Calculated properties

MgLu2HfO6 in R-3
functional: HSE06
softest optical mode frequency at q = 0 (negative if unstable): 112.0 cm-1

Mg2SnSiAs4 in I-4, tetragonal
functional: r²SCAN
softest optical mode frequency at q = 0 (negative if unstable): 75.73 cm-1
direction-averaged optical dielectric constant: 9.232
direction-averaged n(0): 3.038

HfRuVSi2 (hafnium ruthenium vanadium silicide) in I-4m2, tetragonal
functional: MACE-MPA-0 (machine-learned potential)
softest optical mode frequency at q = 0 (negative if unstable): 58.18 cm-1

InGa3As2Sb2 in R3m, -1.5% biaxial strain in the (11-20) plane
functional: r²SCAN
softest optical mode frequency at q = 0 (negative if unstable): 30.68 cm-1

AgZn3InSe5 (silver zinc indium selenide) in P1, triclinic, on the lattice of AgZn3InS5
functional: r²SCAN
softest optical mode frequency at q = 0 (negative if unstable): 13.01 cm-1

SnSi5C6 in P3m1, trigonal
functional: r²SCAN+D3(BJ)
softest optical mode frequency at q = 0 (negative if unstable): 96.76 cm-1
direction-averaged optical dielectric constant: 7.008
direction-averaged n(0): 2.647
optical anisotropy Δn (ne − no): 0.076

SnSe2 in Pa-3
functional: PBEsol
softest optical mode frequency at q = 0 (negative if unstable): 16.91 cm-1

CuPSe in Pmn21, orthorhombic
functional: PBEsol
softest optical mode frequency at q = 0 (negative if unstable): 84.12 cm-1